Calculated properties

| Crystal | Symmetry | Case | Functional | Remark | Result |
|---|---|---|---|---|---|
| HgZnTe2 | P1 | neutral Te vacancy (site 6 of 6), 24-atom cell | PBEsol+D3(BJ) | - | calculated widest gap near the Fermi level 0.889 eV; calculated gap between filled and empty levels 0.889 eV |
| Sn3Ge4 | Cm | neutral Ge vacancy (site 4 of 8), 42-atom cell | r2SCAN | - | mean outward shift of the defect site's first shell of neighbours -0.582 Å; largest shift of a host atom 2.171 Å |
| Mo₃GeSi₅ | Imm2, #44 | - | r²SCAN-L | - | density of states within about 0.2 eV of the Fermi level 0.081 states/eV per atom |
| G-phase MnAl₁₂ | - | tin substituting for aluminum (Sn_Al), 1 out of 24 | HSE06 | doubtful: it includes the strain energy of another functional's geometry | substitution energy 0.83 eV |
| Mg₃Y₃PdGa₂ | P31m, #157 | neutral vacancy on the yttrium sublattice (V_Y), 27-atom supercell, elemental reference states | rMS-RPBEl | doubtful: it includes the strain energy of another functional's geometry | defect formation energy 3.44 eV |
| In₃Se₄ | P4̄3m, #215 | phosphorus substituting for selenium (P_Se), 1 out of 16 | HSE06 | - | substitution energy 0.14 eV |
| TaNbCo4 | Cmc21 | - | MACE-MPA-0 (machine-learned potential) | - | energy of mixing from TaCo2 and NbCo2 in the P63/mmc structure -4.873 meV/atom |
| Nb₂CuSi₂ | Immm, #71 | - | BEEF-vdW | - | calculated band gap 0.00 eV |
| full-Heusler ScPd₂Pb | - | (110) surface plane, d_slab = 7.0 Å | HSE06 | - | work function 4.03 eV |
| Mo₂Ir₃Rh₃ | P6̄m2, #187 | platinum substituting for iridium (Pt_Ir), 1 out of 9 | LDA | - | density of states within about 0.4 eV of the Fermi level 0.776 states/eV per atom |
| molybdic anhydride-II | P2₁/m, #11 | phosphorus substituting for molybdenum (P_Mo), x_P = 6.25% | rVV10 | - | net spin moment of the cell 1 μB; largest spin moment on one atom 0.467 μB |
| VWIr₂ | P4/mmm, #123 | neutral vacancy on the iridium sublattice (v_Ir), 32-atom supercell, elemental reference states | PBEsol | - | defect formation energy 3.78 eV |
| Sc₃Zr | - | (0001) surface slab, ca. 8 Å thick, outermost scandium exchanged for yttrium | PBEsol | - | mean distance to the nearest neighbour 3.145 Å; height between the outermost atoms 5.396 Å; distance from a replaced site to the nearest atom of the rest of the film 3.269 Å |
| Sc2GaSn3 | - | (001) film, about 8 Å thick (on the ordered crystal's own axes), with Ge for the outermost Sn | PBEsol | - | mean distance to the nearest neighbour 2.923 Å; height between the outermost atoms 5.052 Å; distance from a replaced site to the nearest atom of the rest of the film 2.925 Å |
| SrCa3Zr4N8 | C2/m | - | PBEsol | - | energy of formation -1.43 eV per atom |
| YRhZn4 | F-43m | - | LDA | - | calculated widest gap near the Fermi level 0.329 eV; calculated gap between filled and empty levels 0.329 eV |
| TiRhAs | P31m, #157 | neutral vacancy on the arsenic sublattice (V_As) (next to 6 Rh and 3 Ti), 27-site supercell | r2SCAN | - | mean outward shift of the defect site's first shell of neighbours -0.237 Å; largest shift of a host atom 0.382 Å |
| Ca2Pd4CuAs3 | P-4m2 | neutral Pd vacancy (site 1 of 3), 30-atom cell | r²SCAN+SOC | - | density of states within about 0.4 eV of the Fermi level 0.472 states/eV per atom |
| platinum monoboride (PtB) | P3̄m1, #164 | - | HISS+SOC | - | density of states within about 0.2 eV of the Fermi level 0.061 states/eV per atom |
| SrHfV₂O₈ | P3̄m1, #164 | neutral vanadium self-interstitial, 36-atom supercell, elemental reference states | r2SCAN | - | defect formation energy 1.06 eV |
| Ga₂Al₂N₃P | Cmm2, #35 | neutral antisite phosphorus on the nitrogen sublattice (P_N) (site 2 of 2), 32-site supercell | HSE06 | - | calculated widest gap near the Fermi level 0.472 eV; calculated gap between filled and empty levels 0.472 eV |
| CaScTaIr₂ | I4̄m2, #119 | (100) surface plane, d_slab = 6.5 Å | r2SCAN | - | surface energy 1.69 J/m² |
| Hf₂CoSn | P2₁/m, #11 | (100) surface plane, d_slab = 16.3 Å | r2SCAN | - | mean distance to the nearest neighbour 2.592 Å; distance between the film's outermost nuclei 15.38 Å; shortest distance between two atoms 2.517 Å |
| ZnGaNO | Pca2₁, #29 | phosphorus substituting for nitrogen (P_N), 1 out of 8 | r2SCAN | - | lattice constant a 5.630 Å; lattice constant b 6.468 Å; lattice constant c 5.295 Å; mean distance from the doped site to its 4 nearest neighbours 2.231 Å; change in volume per atom 3.908 % |
| IrAl6Si2 | P31m | Ru substituting for Ir, 1 in 6 | SCAN | doubtful: it includes the strain energy of another functional's geometry | substitution energy 1.10 eV |
| Pt₃B | P6₃22, #182 | carbon substituting for boron (C_B), 1 out of 6 | WC | - | density of states within about 0.4 eV of the Fermi level 0.435 states/eV per atom |
| Ag7Zn2Ga2 | Imm2 | (010) surface, 11.7 Å film | vdW-DF2 | - | density of states within about 0.2 eV of the Fermi level 0.296 states/eV per atom |
| Ba₃SrNb₂O₉ | P3̄m1, #164 | - | DD-RSH-CAM | - | calculated widest gap near the Fermi level 5.763 eV; calculated gap between filled and empty levels 5.763 eV |
| Ba₂Ti₂Fe₂As₄O | Fmmm, #69 | - | r2SCAN | - | lattice constant a 5.664 Å; lattice constant b 5.667 Å; lattice constant c 27.08 Å |
| Al2BP3 | Cm | - | DD-r²SCANH | - | calculated widest gap near the Fermi level 1.893 eV; calculated gap between filled and empty levels 1.893 eV |
| cadmium diarsenide (CdAs₂) | P2₁/c, #14 | (010) surface plane, d_slab = 8.0 Å | r2SCAN | - | ionization potential 4.72 eV |
| SrLaAg₂Ge₂ | P3̄m1, #164 | (112̄0) surface plane, d_slab = 9.1 Å | r2SCAN | - | mean distance to the nearest neighbour 2.774 Å; distance between the film's outermost nuclei 6.824 Å; shortest distance between two atoms 2.563 Å |